In2GaAlSb4 (Amm2, orthorhombic) by DFT (r2SCAN) (remark: doubtful: the gap is so narrow that the bands may be inverted) => mean electron effective mass 0.02 m_e
Cs4BeAsP (R3m, rhombohedral) by DFT-PBEsol => theoretical band gap 1.02 eV
Cd3SnS3Te (Amm2, orthorhombic) by WC => density of states within about 0.2 eV of the Fermi level 0.142 states/eV per atom
TaRhCoCu (F-43m, cubic) by r²SCAN-L => density of states within about 0.2 eV of the Fermi level 0.315 states/eV per atom, mean Fermi velocity 3.944 10⁵ m/s
URuAl5 (P4/mmm, tetragonal) by DFT-PBEsol (remark: not the ground state) => density 6.358 g/cm³, mean distance to the nearest neighbour 2.647 Å, lattice constant a 4.258 Å, lattice constant c 6.829 Å, mean distance from the Al site to its first shell of neighbours 2.900 Å
monoclinic CdSiO3, -2% axial strain in the [010] direction by DFT-PBEsol => longest distance from O to its first shell of neighbours 1.664 Å, mean transverse strain 0.723 %
K2InGaSb2 (Cm, monoclinic) by hybrid DFT (HSE06) => theoretical smallest direct gap 0.661 eV, shear modulus (Hill average) 9.93 GPa, Young's modulus (Hill average) 25.97 GPa, Poisson's ratio (Hill average) 0.308, longitudinal speed of sound in a polycrystal 2.975 km/s, transverse speed of sound in a polycrystal 1.568 km/s
Pb3Sn3S2Se4 (P-3m1, trigonal) by DFT (r2SCAN) => bulk modulus 54 GPa
MnCo3Ga2 (P-3m1, trigonal), pressure: 6 GPa by DFT (r2SCAN) => net magnetic moment 0.81 μB/atom
IrSn (Pm-3m, cubic) by RPA@r²SCAN => formation energy 0.04 eV/atom
Co5BiO8 (R-3m, rhombohedral) by PBE+U => volume 11.6 Å³/atom
Mn2FePtNi2 (P4mm, tetragonal) by DFT (LDA) (remark: doubtful: it includes the strain energy of another functional's geometry) => formation energy 0.11 eV/atom
AgCuBi2O2Se2 (P-4m2, tetragonal) by DFT-PBEsol => volume 17.7 Å³/atom
HfAg8 (I4/mmm) by DFT-PBEsol => formation energy 0.04 eV/atom
CeAu2P2 (I4/mmm, tetragonal) by DFT (r2SCAN) => theoretical band gap 0.00 eV
CuGeF4 (C2/c, monoclinic), pressure: 3 GPa by DFT (r2SCAN) => net magnetic moment 0.17 μB/atom
LuInO3 (R3c) by DFT (r2SCAN) => formation energy -2.81 eV/atom
Ti4CoCu3 (Pmm2, orthorhombic), keeping the Sc4CoCu3 lattice by DFT (r2SCAN) => theoretical band gap 0.00 eV
TiNb2Al (P4_2/mmc, tetragonal) by PET-OMat-S (machine-learned potential) => volume 17.4 Å³/atom
LiAg2TaSe4 (I-4), -1.5% uniaxial strain along [100] by GLLB-SC (remark: doubtful) => hole mass (harmonic mean over directions) 0.964 m_e
Fe4ZnGa3 (R-3m), -2.4% uniaxial strain along [1-100] by BEEF-vdW => net magnetic moment 0.52 μB/atom
NaLiV2Se3S (C2/m), +1.5% biaxial strain in the (001) plane by hybrid DFT (HSE06) (remark: doubtful) => hole mass (harmonic mean over directions) 1.192 m_e
Sr6Pt2Au (P-31m, trigonal), (0001) biaxial strain, ε = -2.4% by DFT-PBEsol => theoretical band gap 0.00 eV
Hf3MoSe6 (R-3) by SevenNet-l3i5 (machine-learned potential) => lowest optical phonon at the zone centre (negative if imaginary) 61.53 cm⁻¹
TaCoNiGa (F-43m) by DFT (r2SCAN) (remark: doubtful: a missing or small moment may come from starting with too little spin, or none) => formation energy -0.27 eV/atom
Mg3Ni2PdGa3 (P-6, hexagonal), +1% axial strain in the [11-20] direction by DFT (r2SCAN) (remark: doubtful) => energy relative to the unstrained cell 0.502 meV/atom
LaZnAl (P6_3mc, hexagonal), [11-20], [1-100] shear strain component = +2.25% by DFT (r2SCAN) => energy relative to the unstrained cell 1.663 meV/atom, shear stress 0.973 GPa
Ti4N3 (I4/mmm), at 7.5 GPa by DFT (r2SCAN) => density of states within about 0.2 eV of the Fermi level 0.515 states/eV per atom
NbNi (Pmma), +2.4% uniaxial strain along [001] by PET-OMat-S (machine-learned potential) => volume 14.5 Å³/atom
ZrMoWO8 (Cm), +0.75% uniaxial strain along [010] by G0W0+BSE => binding energy of the lowest direct exciton 0.870 eV, refractive index at 589 nm with excitons 2.036
Nb2Ni2In (P4/mbm) by DFT (r2SCAN) => density 8.994 g/cm³, mean distance to the nearest neighbour 2.547 Å, lattice constant a 6.933 Å, lattice constant c 3.212 Å, mean distance from the Ni site to its 11 nearest neighbours 2.723 Å
InAl5NAs5 (P3m1, trigonal) by M05-2X => theoretical band gap 2.05 eV